Calculated properties

[LDA] tetragonal Ta2ZrC3(001) [#139], t_film = 13.5 Å: calculated band gap = 0.00 eV
[r2SCAN] Sb2S3 [Pnma]: calculated band gap = 1.35 eV; vs expt.: band gap = 1.62 eV
[LDA] orthorhombic Pt2Nb [#71]: calculated band gap = 0.00 eV
[RPBE] cubic NiSi2(111) [#225], t_film = 15.6 Å: calculated band gap = 0.00 eV